When gaseous Sn(dmae)2 (name: bis(2-dimethylaminoethoxo)tin) is calculated with ωB97X-D3(BJ), the q_Hirshfeld(Sn) is 0.27 e and the Hirshfeld charge on each 2-dimethylaminoethoxo ligand is -0.14 e.
When gaseous Sn(Me-amd)2⁻ (doublet, rearranged, anion of: bis(N,N'-dimethylacetamidinato)tin) is calculated with ωB97X-D3(BJ) (remark: the ion is at best metastable), the q_Hirshfeld(Sn) is 0.04 e and the integrated spin density on the Sn atom (Hirshfeld partitioning) is 0.76.